{"formula": "CuHg2GaSe4", "sg": "I-4", "xc": "DFT (r2SCAN)", "density ρ [g/cm^3]": 6.955, "mean distance to the closest neighbouring atom [angstrom]": 2.478, "lattice parameter along the a axis [angstrom]": 5.928, "lattice constant c [angstrom]": 11.55, "mean bond length between the Ga site and its 4 nearest neighbours [angstrom]": 2.434}
{"formula": "ordered MgS₀.₅Te₀.₅", "sg": "P3m1", "case": "+2.25% (0001) biaxial strain, out-of-plane dimension fixed", "xc": "rSCAN", "theoretical VBM–CBM gap [eV]": 2.09}
{"formula": "N2O", "sg": "Pnma", "xc": "HSE06+D3", "remark": "without LO-TO splitting", "top zone-centre optical mode [1/cm]": 2499}
{"formula": "Ru-Rh-Ni-Al compound Ru₂RhNiAl₄", "sg": "Pmm2", "case": "under uniaxial strain of -3% in the [100] direction", "xc": "DFT-PBEsol", "EPC constant λ": 0.094, "300 K electron mean free path [nm]": 35.24}